Computed values

Formula; Case; Method; Result
[Co(C3H3O4)(H2O)5]+ in aqueous media; "octahedral, quartet, ligand bound by 1 carboxyl O, protonated at carboxyl O; ligand, in any protonation state: malonate"; B3LYP-D4/C-PCM with 12 explicit outer waters; "average Co–O(carboxyl) bond length 2.111 Å; average Co–O distance to the coordinated water molecules 2.142 Å; n_HB donated to outer-shell waters 9; number of hydrogen bonds accepted from outer-sphere water molecules 4"
aqueous-phase [Co(C6H5O7)(H2O)3]−; "octahedral, quartet, ligand bound by 1 alcohol OH and 2 carboxyl O, protonated at coordinated alcohol O; ligand, in any protonation state: citrate"; B3LYP-D4/C-PCM with 12 explicit outer waters; "average Co–O(carboxyl) bond length 2.101 Å; mean bond length from Co to the ligand's alcohol OH 2.127 Å; average Co–O distance to the coordinated water molecules 2.139 Å; n_HB donated to outer-shell waters 6; number of hydrogen bonds accepted from outer-sphere water molecules 9"
[Co(C3H5O3)(H2O)5]+ in aqueous media; "octahedral, quartet, ligand bound by 1 carboxyl O, protonated at alcohol O; ligand, in any protonation state: L-lactate"; B3LYP-D4/C-PCM with 12 explicit outer waters; "average Co–O(carboxyl) bond length 2.027 Å; average Co–O distance to the coordinated water molecules 2.149 Å; n_HB donated to outer-shell waters 10; number of hydrogen bonds accepted from outer-sphere water molecules 7"
neutral complex [Co(C4H4O4)(H2O)5] in water; "octahedral, quartet, ligand bound by 1 carboxyl O; ligand, in any protonation state: succinate"; B3LYP-D4/C-PCM with 12 explicit outer waters; "average Co–O(carboxyl) bond length 2.079 Å; average Co–O distance to the coordinated water molecules 2.145 Å; n_HB donated to outer-shell waters 7; number of hydrogen bonds accepted from outer-sphere water molecules 8"